DFT results

ordered Al₀.₅In₀.₅Sb₀.₆₂₅As₀.₃₇₅ (P3m1) was studied in PET-OMat-S (machine-learned potential), where its GH equals 22.49 GPa, its aggregate Young's modulus Y (VRH) equals 58.05 GPa, its single-crystal elastic constant C11 equals 76.38 GPa, its single-crystal elastic constant C12 equals 33.30 GPa, its single-crystal elastic constant C13 equals 26.22 GPa and its single-crystal elastic constant C33 equals 91.51 GPa. zinc-blende SiGe (F-43m) was studied in Tersoff (force field), where its GH equals 56.96 GPa, its aggregate Young's modulus Y (VRH) equals 140.1 GPa, its energy relative to the P3m1 phase equals -1.25 meV/atom, its ν_VRH equals 0.230, its Vickers hardness (empirical model) equals 8.601 GPa and its polycrystalline longitudinal elastic wave velocity vl equals 6.424 km s⁻¹. Within PET-MAD-S 1.6 (machine-learned potential), WZr₃Si₄ (Pm) is found to have a GH of 89.42 GPa and an aggregate Young's modulus Y (VRH) of 225.7 GPa. ordered In₀.₆Al₀.₄P₀.₄Sb₀.₆ (Imm2) was studied in PET-OMAD-S (machine-learned potential), where its GH equals 22.77 GPa, its aggregate Young's modulus Y (VRH) equals 59.91 GPa, its ν_VRH equals 0.315, its Vickers hardness (empirical model) equals 3.439 GPa, its polycrystalline longitudinal elastic wave velocity vl equals 4.172 km s⁻¹ and its polycrystalline shear wave velocity equals 2.167 km s⁻¹. Within SevenNet-0 (machine-learned potential), Ca₂PbH₆ (P-3m1) is found to have a GH of 23.26 GPa, an aggregate Young's modulus Y (VRH) of 60.28 GPa, a single-crystal elastic constant C11 of 85.41 GPa, a single-crystal elastic constant C12 of 35.58 GPa, a single-crystal elastic constant C13 of 33.25 GPa and a single-crystal elastic constant C33 of 70.08 GPa. ordered Ba₀.₅Ca₀.₅SnO₃ (Amm2) was studied in rigid-ion Morse (force field), where its GH equals 86.61 GPa, its aggregate Young's modulus Y (VRH) equals 215.6 GPa, its ν_VRH equals 0.244, its polycrystalline longitudinal elastic wave velocity vl equals 6.375 km s⁻¹, its polycrystalline shear wave velocity equals 3.708 km s⁻¹ and its elastic-constant Debye temperature TD equals 514.8 K. Ni2Pt2GeSi3 (Pm) was studied in SevenNet-0 (machine-learned potential), where its GH equals 33.94 GPa, its aggregate Young's modulus Y (VRH) equals 94.80 GPa, its ν_VRH equals 0.397, its polycrystalline longitudinal elastic wave velocity vl equals 4.508 km s⁻¹, its polycrystalline shear wave velocity equals 1.864 km s⁻¹ and its elastic-constant Debye temperature TD equals 259.8 K. Within MACE-MPA-0 (machine-learned potential), rock-salt ScAs (Fm-3m) is found to have a GH of 56.04 GPa, an aggregate Young's modulus Y (VRH) of 137.3 GPa, a single-crystal elastic constant C11 of 186.0 GPa, a single-crystal elastic constant C12 of 31.96 GPa, a single-crystal elastic constant C44 of 45.22 GPa and a ν_VRH of 0.225.